Calculated properties

Within DFT-LDA, w-ZnO containing uncompensated V_O at 6.25% of the O sites (Zn48O45 cell relaxed to zero stress, spatially uniform P reversal passing through the layered hexagonal configuration) (remark: the same calculation in r2SCAN+rVV10 missed its lab check; real films switch at far lower fields) is found to have a theoretical intrinsic coercivity from the steepest slope of the polarization-reversal path, forward of 20.9 MV/cm and a homogeneous-switching coercive field from the path's steepest slope, backward of 20.9 MV/cm.

Within r2SCAN meta-GGA, an In atom (neighbours O at 2.10, 2.11, 2.13, 2.24 and 2.25 Å; nearest metal Zn at 3.06 Å; 2.46 Å from the defect) at an O vacancy (charge +1; the missing O was bonded to 1 In, 1 Ga and 1 Zn; nearest metals Ga at 1.9 Å, Zn at 2.4 Å, In at 2.5 Å, Zn at 2.9 Å and In at 3.5 Å) in non-crystalline In–Ga–Zn oxide with [In]:[Ga]:[Zn] = 4:2:3 (remark: not checked against measurements; a learned potential made the glass; it may ionize in a larger cell; this method's Ga and In couplings were 30 to 70% too small in two measured radicals; the isotropic part lacks core polarization; this form is never the stable one in HSE06) is found to have a ¹¹⁵In isotropic hyperfine coupling constant of 134 MHz, a ¹¹⁵In hyperfine interaction along the principal axis of weakest coupling of 130 MHz, an A_mid(¹¹⁵In) (hyperfine principal value of intermediate magnitude) of 131 MHz and a largest-magnitude principal value of the ¹¹⁵In hyperfine tensor of 142 MHz.

Within rev-vdW-DF2, the elementary step Mo(HF)(NH)* → Mo(NH)* + HF* on the Mo/N termination of β-Mo2N(001) (remark: this method puts whole depositions too far uphill; the program warned about an electronic state) is found to have a ΔrE for separately adsorbed species of 0.22 eV.

the gas-phase dissociative electron attachment e⁻ + Bi(NMe2)3 → Bi(NMe2)2 + NMe2⁻ was studied in r2SCAN-D4//ωB97X-D3(BJ) (remark: not checked against measurements), where its thermodynamic threshold energy at 0 K equals 1.32 eV.

Within RPBE//rev-vdW-DF2, the surface step CH3NCH(ads) → CH2NCH(ads) + H(ads) on CsCl-structured RuSi(110) with mixed Ru/Si termination is found to have an energy barrier for the surface reaction from the adsorbed initial state of 1.67 eV.

An O atom (bonded to 1 In and 2 Ga; 3.27 Å from the defect) at an O vacancy (charge 0; the missing O was bonded to 2 In and 2 Zn; nearest metals Zn at 1.5 Å, Zn at 1.9 Å, In at 1.9 Å, In at 2.4 Å and Ga at 3.5 Å) in a-InGaZnO4 cooled at a rate of 270 × 10¹² K/s was studied in HSE06 on r2SCAN geometries (remark: such values missed their lab check; a learned potential made the glass), where its ¹⁷O NMR quadrupolar coupling parameter C_Q equals 4.32 MHz.

A molybdenum dopant on an aluminum site (Mo_Al) in magnesium aluminum oxide spinel was studied in DD-RSH-CAM, where its r_min(Mo–O), charge state q = 0 equals 2.08 Å, its displacement of Mo from the lattice site in charge state 0 equals 0.00 Å, its r_min(Mo–O), charge state q = -1 equals 2.11 Å, its displacement of Mo from the lattice site in charge state -1 equals 0.00 Å, its r_min(Mo–O), charge state q = -2 equals 2.20 Å and its displacement of Mo from the lattice site in charge state -2 equals 0.14 Å.

Within ωB97M-V//ωB97X-D3(BJ), gaseous Mn(EtCp)2 (name: bis(ethylcyclopentadienyl)manganese) (remark: far from the other functionals; a ground state's spin is unsure) is found to have an IP_vert of 6.01 eV and an ionization energy (adiabatic) of 6.01 eV.

Within transition-state theory on rev-vdW-DF2//r2SCAN+rVV10, the reaction MoO2Br2 → MoO2Br* + Br* on bare Cu(111) (0.88 nm² cell, gas at 10 Pa) (remark: this method missed its lab check on sticking probabilities; a structure isn't fully relaxed; an unconfirmed saddle; with estimated vibrations) is found to have a decadic logarithm of the rate coefficient in s⁻¹ for reaction out of the adsorbed state at 250 °C of 12.6, a log10 kr (reverse reaction, kr in s⁻¹) at 250 °C of 8.4 and a log10 of the forward rate per site in s⁻¹ at 250 °C, ignoring the reverse reaction of 4.1.

Within r2SCAN-D4//ωB97X-D3(BJ), the ionizing collision of an electron with a free HfCl3I molecule producing HfCl3 + I⁺ + 2e (remark: not checked against measurements; includes a large, rough spin-orbit shift) is found to have a thermodynamic threshold energy at 0 K of 14.09 eV.

Within r2SCAN on r2SCAN+rVV10 geometries, Mo-site-doped 2H-MoSe2 (P63/mmc) with an atomic ratio Ta/(Mo + Ta) of 2% (3.2×10²⁰ cm⁻³) (layered bulk, neutral dopants in a periodic supercell, undoped r2SCAN+rVV10 lattice parameters, without SOC) (remark: the same calculation in HSE06 missed its lab check) is found to have a calculated energy gap change due to doping, between the band edges of host character of -0.020 eV.

Within scalar-relativistic r2SCAN, a neutral Re atom interacting with a neutral Au atom in vacuum (sign convention: + for a positive Au end, state: lowest found) is found to have a dipole at 0.45 Å internuclear separation of -1.39 D, a dipole at 0.5 Å internuclear separation of -1.69 D, a dipole at 0.6 Å internuclear separation of -3.23 D, a dipole at 0.7 Å internuclear separation of -2.22 D, a dipole at 0.8 Å internuclear separation of -1.40 D and a dipole at 0.9 Å internuclear separation of -1.08 D.

The reaction Ru(EtCp)(dmpd) → Ru(dmpd)* + EtCp* (Ru(EtCp)(dmpd) = (2,4-dimethylpentadienyl)(ethylcyclopentadienyl)ruthenium) at a full inhibitor layer of butanethiol (bound by BuSH → C4H9S* + ½ H2; 5.6 per nm²), less one molecule per cell, on TiN(100) (clean surface) (simulation cell cross-section 1.78 nm²) was studied in rev-vdW-DF2//r2SCAN+rVV10 (remark: not checked against measurements; from a constrained structure, not a true saddle; the reference layer relaxed to a lower form), where its energy of the transition state with respect to the separated reactants equals 6.20 eV and its ΔE‡ shift of the TS level by the inhibitor (inhibited − uninhibited, best site on each) equals 5.58 eV.

Within scalar-relativistic r2SCAN, a neutral Be atom interacting with a neutral Ga atom in vacuum (lowest electronic state found, interaction energy divided by the bare nuclear Coulomb repulsion) (remark: not checked against measurements) is found to have a Coulomb screening factor for atoms 1.4 Å apart of 0.00401, a Coulomb screening factor for atoms 1.5 Å apart of 0.00263, a Coulomb screening factor for atoms 1.6 Å apart of 0.00159, a Coulomb screening factor for atoms 1.8 Å apart of 0.000322, a Coulomb screening factor for atoms 2 Å apart of -0.000572 and a Coulomb screening factor for atoms 2.2 Å apart of -0.00106.

the aqueous cleavage of the Si-H bond of Si(AsH2)(SiH3)(OH)-H (a cluster model of silicon with arsenic) by water (associative reaction in pure water with 3 more waters included explicitly) was studied in r2SCAN-D4/SMD//B3LYP-D4 (remark: this method missed its lab check; the change with temperature is unreliable), where its log10 of the per-bond transition state theory rate in s⁻¹ at 80 °C in pure H2O equals -0.8 and its log10 of the per-bond transition state theory rate in s⁻¹ at 160 °C in pure H2O equals -0.1.

Within harmonic transition-state theory on RPBE//rev-vdW-DF2, the CH3C(CH)C(CH2)CH2* + O* → CH3C(C)C(CH2)CH2* + OH* step on the (10-15) surface of Ru is found to have a log₁₀(k1/s⁻¹), forward step, per site with θ = 1 for each adsorbed reactant, T = 200 °C of 1.5, a log₁₀(k1/s⁻¹), forward step, per site with θ = 1 for each adsorbed reactant, T = 300 °C of 3.6, a log₁₀(k1/s⁻¹), forward step, per site with θ = 1 for each adsorbed reactant, T = 400 °C of 5.0 and a log10 of the reverse reaction rate per site in s⁻¹ at unit coverages and 300 °C of 1.5.

Within ωB97X-D3(BJ), gaseous TaCl5(NMe3)⁺ (doublet, in loosely held pieces, cation of: pentachloro(trimethylamine)tantalum) is found to have a ZPE correction of 3.458 eV.

adsorbed CH3CCN(CH3)CH3 on Al/Ni-terminated NiAl(110) was studied in rev-vdW-DF2, where its ΔZPE of adsorption equals 0.03 eV, its q_ads (Bader) equals -1.35 e, its Δφ on adsorption at 0.94 nm² per adsorbate equals -1.08 eV and its highest adsorbate normal-mode frequency (harmonic approximation) equals 3015 cm⁻¹.

one Mg atom on suspended graphene with a tetravacancy of one C and its three nearest neighbours, mono-H-terminated at all 6 rim atoms was studied in rev-vdW-DF2 on r2SCAN+rVV10 geometries (remark: not checked against measurements; assumes that the spin changes freely), where its ΔE‡ for passage through the sheet, relative to the landing site equals 0.91 eV.

Within r2SCAN meta-GGA, an As• defect bonded to one each of Al, Ga and In near the Al2O3/In0.5Ga0.5As(001) (As-terminated) interface (1.1 Å into the In0.5Ga0.5As from interface 1, the upper As-terminated (001) face of In0.5Ga0.5As against Al2O3, total charge 0, reaction: among the atoms of As• + H2O, a step that breaks O-H and forms As-H) (remark: one path at one site in one model; may include a change elsewhere in the stack; not checked against measurements) is found to have a ΔEIS vs. DB⁰ + H2O(g) of -0.57 eV.

Within DD-RSH-CAM, Cu on Ti's site in tetragonal BaTiO3 (P4mm) (remark: the perfect host is probably unstable at 0 K; this method missed its lab check on levels) is found to have an emission FWHM at 300 K for electron capture in charge state -1 of 0.67 eV.

The reaction PhSH → SPh* + H* (by S-H scission, opening one of the surface's Si-N bonds; PhSH = benzenethiol) on a-Si3N4 surface bearing 4.3 NH2 groups and 4.3 NH groups per nm² (simulation cell cross-section 1.16 nm²) was studied in rev-vdW-DF2//r2SCAN+rVV10 (remark: not checked against measurements; its edge-sharing tetrahedra may be unusually reactive; one patch of a glass that a learned potential made; the slab has a lower form), where its reaction energy from the separated reactants to the adsorbed products, with the surface annealed equals -0.66 eV.

the aqueous cleavage of the Si-O bond of SiF3-OSi(NH2)3 (a cluster model of silicon oxynitride) by acid hydrolysis with H3O⁺ (3 further explicit waters, etchant at 1 mol/L, associative path) was studied in ωB97M-V/SMD//B3LYP-D4 (remark: this method missed its lab check), where its product-complex free energy at 25 °C, referenced to the free reactants equals -24.5 kJ/mol.

cyclo[CH(SiH2)CHCHCHCH] on the Si termination of IrSi(011) (axis setting b < a < c) was studied in r2SCAN+rVV10//rev-vdW-DF2 (remark: the same calculation in rev-vdW-DF2 missed its lab check), where its formation energy relative to SiH4(g), CH4(g) and H2(g) equals 3.53 eV.